Computed values

According to PET-MAD-S 1.6 (machine-learned potential), SrBeS4 (P21/c) (remark: doubtful: it relaxed to a cell whose proportions differ from the given one's by over 8%; without LO-TO splitting) has a highest phonon wavenumber at q = 0 (without LO–TO splitting) of 484 1/cm.
According to DFT (PBE), cesium magnesium fluoride (#221) (+2.4% equibiaxial strain in (001)) has a calculated bandgap energy of 6.8 eV.
At the MACE-MPA-0 (machine-learned potential) level, Sc2RuAlO6 (I4/m) shows a formation energy per atom of -2.5 eV per atom.
At the DFT (PBE) level, HgZnS2 (P3m1) (+1.6% uniaxial strain along [0001]) shows a lowest zone-centre optic mode frequency (negative when imaginary) of 40.91 1/cm.
At the MACE-MPA-0 (machine-learned potential) level, the strontium indium phosphide SrIn2P2 (#194) (uniaxial strain ∥ [0001]: -1.5%) shows an elastic strain energy of 1.496 meV per atom and a longitudinal stress in uniaxial tension (+) or compression (−) of -1.177 GPa.
At the PW91 level, a nanosheet of ordered In0.5Ga0.5S shows an electron affinity χ of 4.5 eV.
At the DFT (PBEsol) level, the lanthanum cerium oxide LaCeO3 (#156) (+0.8% equibiaxial strain in (0001)) shows an ε⊥ (normal to the (0001) plane) of -1.033 %.
According to PBEsol+D3(BJ), a nanosheet of gallium telluride (uniaxially strained in-plane by +3%, normal to a shortest lattice vector, remaining dimensions unchanged) has a lowest zone-centre optic mode frequency (negative when imaginary) of 38.27 1/cm.
At the rigid-ion Morse (force field) level, MgZn3O4 (P3m1) (+2.4% biaxial strain in the (11-20) plane) shows a lowest zone-centre optic mode frequency (negative when imaginary) of 71.73 1/cm.
According to DFT (PBE), the Ru-Ir-Co compound Ru3IrCo3 (#156) (uniaxial strain ∥ [0001]: -1%) has an average DOS within approximately ±0.4 eV of the Fermi level of 1.116 states/eV per atom, a spin polarization ratio near the Fermi energy of -13.55 %, a maximum local spin moment of 1.718 μ_B, an elastic strain energy of 1.690 meV per atom and a longitudinal stress in uniaxial tension (+) or compression (−) of -3.929 GPa.
According to EAM (force field), AgAl5 (C2/m) has a bulk modulus of 91 GPa.
At the vdW-DF-C09 level, BAlSb2 (R3m) shows a mean atomic volume of 24 Å³/atom.
At the BLYP level, the Ca-Zr-Bi compound CaZrBi2 (#166) shows a mean atomic volume of 32 Å³/atom.
At the rev-vdW-DF2 level, the hafnium platinum sulfide HfPtS4 (#10) (+0.75% equibiaxial strain in (100)) shows a calculated bandgap energy of 0.8 eV.
At the PET-OMat-S (machine-learned potential) level, ordered Ta0.4Nb0.6N (#166) shows a formation energy per atom of -0.9 eV per atom.
According to GFN1-xTB (tight binding), silicon carbide (#156) (under biaxial strain of +3% in the (10-10) plane, other dimensions fixed) has a directionally averaged hole effective mass (harmonic mean) of 0.887 m0, an elastic strain energy of 30.35 meV per atom and a mean in-plane stress σ∥ (positive = tensile) of 13.48 GPa. Measurements on unstrained SiC (6H, P63mc) find a hole mass of 1 m_e (single overall value).
At the GFN1-xTB (tight binding) level, indium nitride (under biaxial strain of +3% in the (10-10) plane, other dimensions fixed) shows an elastic strain energy of 16.15 meV per atom and a mean in-plane stress σ∥ (positive = tensile) of 4.632 GPa.
According to DFT (LDA), MoSTe (P3m1) (+1% biaxial strain in the (0001) plane) has an average DOS within approximately ±0.4 eV of the Fermi level of 0.126 states/eV per atom.
At the rigid-ion Morse (force field) level, TiSi2O6 (#21) (+0.75% equibiaxial strain in (001)) shows a mean atomic volume of 16 Å³/atom.
According to DFT (PBEsol), cubic CaMoO3 (under 3 GPa pressure) has an average DOS within approximately ±0.2 eV of the Fermi level of 0.340 states/eV per atom.
According to DFT (PBEsol), Co8BN (#111) has a formation energy per atom of 0.4 eV per atom.
According to HSE06@PBE, KNaBi2Hf4O12 (#25) (+1% equibiaxial strain in (100)) has a calculated bandgap energy of 5.0 eV.
At the PBE+U level, the sodium cobalt fluoride Na5CoF8 (#166) shows a maximum local spin moment of 3.260 μ_B.
According to MACE-MPA-0 (machine-learned potential), ZrSiN2O (#8) has a mean atomic volume of 15 Å³/atom.
According to DFT (PBEsol), orthorhombic lanthanum dititanate (#36) (uniaxial strain ∥ [010]: -2.4%) has a cell length a of 3.915 angstrom, a b-axis lattice constant of 24.82 angstrom, a unit-cell edge length c of 5.556 angstrom, a crystal density of 5.973 g cm⁻³, a mean nearest-neighbour distance of 1.968 angstrom and a minimum first-shell coordination distance d_min of O of 1.783 angstrom. Experimentally, unstrained La2Ti2O7 (P21) has a density of 5.6 g/cm³.
According to DFT (PBE), ScNbGe2 (Pmn21) (+1.5% biaxial strain in the (100) plane) has an average DOS within approximately ±0.2 eV of the Fermi level of 0.293 states/eV per atom, an elastic strain energy of 4.694 meV per atom and a mean in-plane stress σ∥ (positive = tensile) of 2.855 GPa.
According to SCAN, HfMoN2 (P-3m1) (+2.25% uniaxial strain along [1-100], other dimensions held) (remark: doubtful) has an average Fermi velocity of 3.417 10⁵ m/s.
According to MACE-MPA-0 (machine-learned potential), ordered In0.5Ga0.5As (#8) (+2.4% [100] uniaxial strain, lateral dimensions fixed) has an elastic strain energy of 4.450 meV per atom and a longitudinal stress in uniaxial tension (+) or compression (−) of 2.171 GPa.
According to DFT (LDA), a nanosheet of ordered W0.5Mo0.5Se2 has a calculated bandgap energy of 1.5 eV.
According to HSEsol, the strontium tin sulfide SrSnS3 (#62) has a calculated bandgap energy of 1.5 eV.
At the DFT (PBEsol) level, HfSnGe2O8 (#35) (-1.2% equibiaxial strain in (010)) shows an electron effective mass of 0.29 m0.
According to GW (G₀W₀@PBE), alpha-quartz BeF2 (P3121) (+0.75% biaxial strain in the (0001) plane) has a calculated minimum vertical band gap of 13.14 eV.